First-principles data

BiSbTe3 [P2_1/m, monoclinic] by PBE+D3 (remark: doubtful: the gap is so narrow that the bands may be crossed or inverted) => calculated band gap E_g 0.09 eV
RuCuAl [Fmmm, orthorhombic], Ru_Cu⁰, vs. pure elements, 24 atoms/cell by AM05 (remark: doubtful: it includes the strain energy of another functional's geometry) => formation energy E_f 0.56 eV
MoWO6 [P4mm, tetragonal] by PW91 => frequency of the highest optical mode at Γ in the computed cell 985.1 cm^-1
C2As2Te [P-3m1], sheet, 1 layer by PBEsol+D3(BJ) => cleavage energy 1.06 J/m2
MgZnCl4 [P-4m2], Au substituting for Mg, 1 in 4 by r²SCAN+D3(BJ) => net spin magnetic moment per cell 0.999 μB, highest spin moment of any atom 0.450 μB
HfZrSi2O8 [I-4, tetragonal], V_Si⁰ (site 1 of 2), 24 atoms/cell by PBEsol => net spin magnetic moment per cell 4 μB, highest spin moment of any atom 0.590 μB
BaTaO3 [Pm-3m, cubic], V_Ba⁰, vs. pure elements, 35 atoms/cell by PBEsol => formation energy E_f 1.92 eV
HgZn3S2Se2 [Cm, monoclinic] by PBE (remark: doubtful) => ε_∞ (isotropic average) 8.087, long-wavelength index of refraction (isotropic average) 2.844
GaAl2PAs2 (010) [Imm2, orthorhombic], slab thickness = 12.0 Å by PBE+D3(BJ) => VBM depth below vacuum 5.34 eV
InGaN2 [Cm, monoclinic], Sn_Ga (site 2 of 3), 1 of 9 replaced by r²SCAN+D3(BJ)-ATM => ΔE_sub 1.86 eV
ReMo3S5Se3 [Pm, monoclinic] by r²SCAN+rVV10 => calculated band gap E_g 0.00 eV
SnSi2Ge3 (100) [I-4m2, tetragonal], H-terminated 4.0 Å slab by PBE => VBM depth below vacuum 4.72 eV
Sn3SeTe2 [C2/m], (010) surface, 19.7 Å film by PBEsol => workfunction 4.29 eV
alpha-WO3 (100) [P4/ncc, tetragonal], slab thickness = 5.3 Å by r²SCAN => calculated E_g (direct) 2.933 eV [measured: bulk WO3 (P21/c): smallest direct gap 3.5 eV (direct optical gap, photoelectrochemical)]
TaVO4 (100) [Cmmm, orthorhombic], slab thickness = 13.1 Å by vdW-DF => electronic density of states near the Fermi level (within about 0.2 eV) 0.408 states/eV per atom, spin polarization near the Fermi level 72.54 %, highest spin moment of any atom 1.886 μB
TiNbCN [R3m, rhombohedral] by SevenNet-0 (machine-learned potential) => average volume per atom 10.6 Å³ per atom